First-principles data

| Formula | Symmetry | Functional | Bulk modulus B [GPa] |
|---|---|---|---|
| Zn4PdTi5 | Pmmm | r²SCAN | 123 |